Simulation summary

formula; space group; case; theory; remark; result
hydroxylated monoclinic HfO2 (-111) facet with 2.3 terminal OH and 2.3 μ-OH groups per nm²; -; "surface Hf atom (bonded to 7 O, and to Br of the adsorbate; 2.2 Å below the adsorbate-free surface's top heavy atom; one of 2 alike) beside intact adsorbed SiBr4, coverage = 0.76/nm2"; r2SCAN ΔSCF on r2SCAN+rVV10 geometries; "its lab check passed, but had no case like this; partly dissociated, with a bond stretched by over 18%; its calibration, in a metal, may not carry over; at best metastable, as a reacted form is lower; less sure for a transition metal in a compound"; Hf 4f7/2 binding energy (referenced to the vacuum level of the adsorbate-free surface, calibrated to one measured line) 21.47 eV
aqueous cleavage of the Si-Ge bond of Si(OH)2-Ge on an edge of a ten-atom cage cut from silicon and capped with H, as on a (100) face, with Si elsewhere (a cluster model of SiGe) by water; -; microsolvated by 3 additional waters, in pure water, associative channel; ωB97M-V/SMD//B3LYP-D4; this method missed its lab check; "Eel(reactant complex) − Eel(separated reactants) -48.7 kJ mol⁻¹; relative electronic energy of TS1 (Si–O bond forming, separated reactants = 0) -4.2 kJ mol⁻¹; electronic energy change from the separated reactants to the first intermediate (adduct) -8.5 kJ mol⁻¹; electronic energy of TS2 (Si-Ge bond cleavage and H transfer) relative to the separated reactants 9.6 kJ mol⁻¹; relative electronic energy of the second intermediate (bond cleaved, new group at the center, separated reactants set to zero) -10.5 kJ mol⁻¹; electronic energy of TS3 (2 H transfers) relative to the separated reactants 6.4 kJ mol⁻¹"
β-Si3N4(0001) with 6.0 NH2 and 6.0 NH per nm²; -; "band of the symmetric N-H stretch of NH2 bonded to Hf (the lower in wavenumber of 2 such; one mode per cell) at the reacting site after the step N-HfCl2(NH2)* + NH3 → N-HfCl(NH2)2* + HCl (earlier: HfCl4 binds at N-H and loses Cl as HCl, then NH3 replaces the grafted group's Cl with NH2, releasing HCl), 1.5 nm² cell"; rev-vdW-DF2; "such values missed their lab check in r2SCAN+rVV10; the product may have lower forms"; harmonic vibrational frequency 3323 1/cm
Rh; Fm-3m, cubic; Ca diffusion via vacancies, replacing rhodium, with a rhodium-site vacancy as its partner; PBEsol on r2SCAN geometries; not checked against measurements; "barrier to long-range 3D migration 1.99 eV; highest saddle-point energy for solute jumps, relative to the most stable solute–vacancy pair 0.31 eV; binding energy of the solute–vacancy pair (positive values mean binding) 0.53 eV"
gas-phase protonolysis TS for SiBr4 + CH3CH2OH → SiBr3OCH2CH3 + HBr; -; singlet-state reaction; ωB97X-D3(BJ); -; "magnitude of ν_imag 160 1/cm; net charge of the first reactant fragment from Hirshfeld population analysis -0.25 e"
Si(100)-(2×1) surface with every surface dimer terminated by one Cl per atom; -; "etch step (*Si)GeCl3 + *Si-Cl → *Si-*Si + GeCl4(g), where the two that stay were already bonded before the step (GeCl4 leaving, with a neighbour's Cl; once the site has reacted with 2 Cl2; Ge in place of the reacting Si atom), lateral cell area of 1.18 nm²"; r2SCAN+rVV10; "not checked against measurements; includes the strain of a crowded layer; the atom is taken from another neighbour than the equation's"; energy change of the step to separated products, at the best site found -0.23 eV
hydroxylated monoclinic ZrO2(-111) surface bearing 4.5 bridging OH per nm²; -; "reaction O-AlEt2* + H2O → O-AlEt(OH)* + C2H6 (co-reactant's ligand exchange; following O-H* + AlEt3 → O-AlEt2* + C2H6; the grafted Al is bonded to two O of the surface), periodic cell with a 1.33 nm² cross section"; RPBE//r2SCAN+rVV10; "r2SCAN+rVV10 missed its lab check on barriers; a higher saddle may lie on the way; a lower path may exist; other bonds change too; the barrier may be largely the molecule's release from another site"; E(TS) − E(adsorbed products) 2.78 eV
bare Si0.5Ge0.5(100), with buckled dimers (p(2×2)); -; Br atom (bonded to Si of the surface) of reacted HBr (split into Br (on Si) and H (on Ge)), coverage 0.82 per nm²; HSE06 ΔSCF on r2SCAN+rVV10 geometries; "its lab check passed, but had no case like this; one random arrangement of the alloy; other products may be lower"; Br 3d5/2 binding energy (referenced to the vacuum level of the adsorbate-free surface, calibrated to one measured line) 73.99 eV